Formula & Case & Method & Remark & Classical electron trapping barrier from configuration-coordinate potential energy curves, defect charge +4 before capture [eV] & Nonradiative electron capture barrier in the Marcus approximation, charge state +4 before capture [eV] \\
\hline
monoclinic Ga₂O₃ & Te_O defect, O sublattice position coordinated by 3 Ga atoms, mean separation 1.91 Å, total spin magnetization 0 μB (charge state +4), 1 μB (charge state +3) & HSE06 hybrid DFT & the same atoms are lower as another defect; a lower electronic state was found; one charge is never the lowest (negative U); one vibration describes it poorly; from an extrapolated curve; such barriers missed their lab check, and real ones can be far lower & 0.03 & 0.02 \\